one-shot HSE06 on r²SCAN+rVV10 orbitals and geometries predicts that a free-standing (011) film of 8 cation layers cut from monoclinic (P21/c) ZrO2 (bare) (remark: this method missed its lab check; the k-mesh can miss a band edge) has an ionisation potential from the bulk valence band maximum averaged over the two faces of 7.01 eV.